Computed values

ordered Ga$_{0.6}$Al$_{0.4}$P$_{0.2}$As$_{0.8}$ (P1), Ge atom occupying an As lattice site (site 4 of 4), 1 in every 12 substituted by DFT-HSE06 => calculated maximum gap around the Fermi energy 1.646 eV, calculated HOMO-LUMO energy gap ΔE$_{HL}$ 0.000 eV
FePt$_{5}$Zn$_{4}$(110) surface (P4/mmm), 7.9 Å thick by HISS => near-Fermi-level density of states (DOS, window half-width ≈ 0.2 eV) 0.216 states/eV per atom, electron spin polarization in an energy window around E$_{F}$ -6.96 %, maximum spin magnetic moment on a single atom 3.582 Bohr magnetons
InAlO$_{3}$, (100) thin film, ~10 Å thick, indexed on the ordered crystal's axes by DFT-r2SCAN => ionization potential (IP) 7.05 eV
BaHAt (P4/nmm) by DFT-HSE06 => electron effective mass m* 0.48 m0
CrGaS$_{3}$ (Cmc2$_{1}$) by PBE0-1/3 => maximum spin magnetic moment on a single atom 3.074 Bohr magnetons
AlSnS$_{2}$ (R-3m), neutral S monovacancy, 28 atoms per supercell, pure elements as reference by DFT-PBEsol => E$_{f}$ 1.35 eV
ordered CdSiP$_{0.5}$As$_{1.5}$ (C2) by DFT-r2SCAN => atomic volume 23.3 A^3/atom
Sc$_{3}$AsS$_{2}$ (C2/m), Ge atom occupying an As lattice site, 1 in every 5 substituted by DFT-PBEsol => near-Fermi-level density of states (DOS, window half-width ≈ 0.4 eV) 0.413 states/eV per atom
MgRhSi$_{2}$(010) surface (Cmcm), 13.4 Å thick by DFT-PBEsol => near-Fermi-level density of states (DOS, window half-width ≈ 0.2 eV) 0.276 states/eV per atom
CaGa$_{4}$(010) surface (C2/m), 12.1 Å thick by DFT-PBEsol => E$_{vac}$ − E$_{F}$ 4.03 eV
TiFe2Al (P4/mmm), neutral Ti vacancy, 32-atom cell by DFT-PBEsol => near-Fermi-level density of states (DOS, window half-width ≈ 0.4 eV) 0.867 states/eV per atom, electron spin polarization in an energy window around E$_{F}$ -44.38 %, M$_{tot}$ per cell 9.581 Bohr magnetons, maximum spin magnetic moment on a single atom 1.294 Bohr magnetons
MgHfPtPd (F-43m) by r2SCAN+SOC (remark: doubtful: it includes the strain energy of another functional's geometry) => formation enthalpy -0.91 eV/atom
ordered Hf$_{0.6}$Ti$_{0.4}$Se$_{1.8}$Te$_{0.2}$ (P3m1), Ta atom occupying a Hf lattice site (site 1 of 3), 1 in every 9 substituted by DFT (LDA) => near-Fermi-level density of states (DOS, window half-width ≈ 0.4 eV) 0.331 states/eV per atom
Pd$_{5}$Te(010) surface (Cmmm), 11.5 Å thick by DFT-HSE06 => E$_{vac}$ − E$_{F}$ 4.72 eV
ordered In$_{0.2}$Al$_{0.8}$P$_{0.4}$As$_{0.6}$(100) surface (Imm2), 6.0 Å thick by MACE-MPA-0+D3(BJ) (machine-learned potential) => γ$_{surf}$ 0.89 J m⁻²
Fe$_{7}$Co (Pmmm), Au atom occupying a Co lattice site, 1 in every 4 substituted by DFT-r2SCAN => near-Fermi-level density of states (DOS, window half-width ≈ 0.4 eV) 0.551 states/eV per atom, electron spin polarization in an energy window around E$_{F}$ -44.72 %, M$_{tot}$ per cell 78.68 Bohr magnetons, maximum spin magnetic moment on a single atom 2.807 Bohr magnetons
cesium uranate (I4/mmm) by PBEsol+U => atomic volume 20.4 A^3/atom
Mo$_{4}$Mn$_{5}$CrFe$_{2}$ (C2/m) by DFT-PBEsol => atomic volume 12.0 A^3/atom
UCoP$_{2}$(100) surface (P4/nmm), 5.5 Å thick by BEEF-vdW => near-Fermi-level density of states (DOS, window half-width ≈ 0.2 eV) 1.440 states/eV per atom, electron spin polarization in an energy window around E$_{F}$ 51.56 %, maximum spin magnetic moment on a single atom 2.281 Bohr magnetons
VSnO2 (R-3m), (11-20) surface, 4.6 Å film by DFT-PBEsol => E$_{vac}$ − E$_{F}$ 3.79 eV
PbSn$_{4}$SeTe$_{4}$ (I4/mmm) by DFT-PBEsol => atomic volume 30.5 A^3/atom
Y2CI2 (R-3m) by r2SCAN+D3(BJ) => cell parameter a 3.858 Å, lattice parameter c 31.40 Å
rutile tungsten dioxide, S atom occupying an O lattice site, x_S = 6.25% by DFT-PBEsol (remark: doubtful: the cells may differ in a second way, such as a distortion that only some of them made, so their differences needn't come from the stated change) => near-Fermi-level density of states (DOS, window half-width ≈ 0.4 eV) 0.303 states/eV per atom
Ta3Nb2VC6 (C2/m), (010) surface, 9.3 Å film by DFT-PBEsol => near-Fermi-level density of states (DOS, window half-width ≈ 0.2 eV) 0.433 states/eV per atom